Q: What does r2SCAN+rVV10 give for Hf₂NbIn in P4/mmm?
A: The magnetic moment is 0.00 μB per atom.

Q: What does r2SCAN+rVV10 give for Sn₄Sb₂P in R3̄m?
A: The magnetic moment is 0.00 μB per atom.

Task: estimate the r2SCAN+U result for K₂Ni₃Ge₅O₁₄ in P1̄.
Answer: magnetic moment 0.00 μB per atom

Task: estimate the r2SCANh result for Ba₈Ti₃Nb₄O₂₄ in P3̄m1.
Answer: magnetic moment 0.00 μB per atom

Task: estimate the r2SCAN+rVV10 result for NaSr₃NbO₆ in R3̄c.
Answer: magnetic moment 0.00 μB per atom

Q: What does r²SCAN give for Zr2Mo2C3 in C2/m?
A: The magnetic moment is 0.00 μB per atom.

Task: estimate the r²SCAN result for MgCu4Sn-type NdMgNi₄ (remark: 4f moments left out).
Answer: magnetic moment 0.11 μB per atom

Q: What does HSEsol give for K₂Cd₃SnP₄ in Cm?
A: The magnetic moment is 0.00 μB per atom.

Task: estimate the PBEsol result for DyMoC₂ in Pnma (remark: 4f moments left out).
Answer: magnetic moment 0.00 μB per atom

Q: What does rev-vdW-DF2 give for InAsTe in Pnma?
A: The magnetic moment is 0.00 μB per atom.

Task: estimate the r²SCAN result for GdTe₃ (gadolinium tritelluride) in Cmcm.
Answer: magnetic moment 0.00 μB per atom

Q: What does r²SCAN give for ZrNiSi in Pnma?
A: The magnetic moment is 0.00 μB per atom.